Q: What does r2SCAN give for Cd5HgTe6 (P31m)?
A: The volume per atom is 35 Å^3/atom.

Q: What does r2SCAN+D4 give for the ordered Hg0.4Zn0.6Se0.8Te0.2(010) surface (R3m) (8.4 Å slab)?
A: The electron affinity χ is 4.3 eV.

Q: What does rVV10 give for B5P2AsSb2 (C2)?
A: The calculated direct gap Eg,dir is 1.859 eV.

Q: What does PBEsol give for a neutral Ba vacancy (site 2 of 2) in Ba3NbCr2O9 (P-3m1) (30-atom cell, from the pure elements)?
A: The E_form is 6.7 eV.

Task: estimate the PBEsol result for K incorporated on the Rb sublattice in RbH2SeI (Pmma) (site fraction 1/8) (remark: doubtful: it relaxed to a cell whose proportions differ from the given one's by over 8%).
Answer: substitution energy E_sub 0.1 eV

Q: What does r2SCAN+SOC give for a neutral W vacancy defect in W2Mo5 (I4/mmm) (supercell size: 35 atoms, chemical potential limit: Mo-rich) (remark: doubtful: it includes the strain energy of another functional's geometry)?
A: The E_form is 3.2 eV.

Task: estimate the r2SCAN result for the (11-20) surface of Sn2Ge3SeTe4 (R3m) (6.4 Å film).
Answer: average nearest-neighbor distance ⟨dNN⟩ 2.688 Å, extent of the slab's atomic coordinates along the surface normal 4.199 Å and minimum nearest-neighbour distance 2.532 Å

Q: What does r2SCAN give for Re substituting for V in tetragonal zircon BiVO4 (I41/amd) (1 in 6)?
A: The lattice parameter a is 7.310 Å, the lattice parameter c is 6.514 Å, the mean dopant-site bond length (CN = 4) is 1.823 Å and the relative change in volume per atom is 1.298 %.

Q: What does r2SCAN give for a neutral Al vacancy defect (next to 4 Al and 12 Fe) in ScFe8Al3 (P3m1) (36 atoms per supercell)?
A: The mean outward relaxation of the nearest neighbours around the defect is 0.003 Å and the largest atomic shift in the host crystal is 0.059 Å.

Task: estimate the SevenNet-0+D3(BJ) (machine-learned potential) result for Sn substituting for In (site 3 of 3) in In3AlP2Sb2 (Pm) (1 in 12).
Answer: substitution energy E_sub 0.2 eV

Q: What does r2SCAN give for a neutral Mn antisite on the W site in WMnFeAl (F-43m) (32 atoms per supercell) (remark: doubtful: the run may have ended in a false, metastable or unconverged electronic or spin state)?
A: The near-Fermi-level density of states (DOS, window half-width ≈ 0.4 eV) is 0.668 states/eV per atom, the spin polarisation of the electronic states near the Fermi level is 6.60 %, the net spin magnetic moment per cell is 18.98 μB and the largest atomic spin magnetic moment is 3.489 μB.

Task: estimate the r2SCAN result for a neutral Fe vacancy defect (site 1 of 4) in Fe13Co3 (P4/mmm) (32 atoms per supercell).
Answer: mean outward relaxation of the nearest neighbours around the defect -0.101 Å and largest atomic shift in the host crystal 0.101 Å